Computed values

| Formula | Case | Method | Remark | Result |
|---|---|---|---|---|
| gas-phase dissociative ionization e⁻ + BMe2(PH3) → BMe2 + PH3⁺ + 2 e⁻ | - | PBE0-D3(BJ)//ωB97X-D3(BJ) | not checked against measurements | thermochemical threshold energy at 0 K 10.79 eV |
| hydroxylated α-Al2O3 (0001) facet with bridge-bonded OH at a surface concentration of 15.3/nm² | surface O atom (bonded to H and Al, and to B of the adsorbate; donating an H bond to O; 0.6 Å above the adsorbate-free surface's top heavy atom) beside intact adsorbed BBr3, adsorbed at a surface density of 0.73 × 10¹⁴ per cm² | r2SCAN on r2SCAN+rVV10 geometries | a bond of the surface opens | Bader charge of O (ground state) -1.55 e; Bader charge of O (with the core hole, counting its charge) -0.95 e |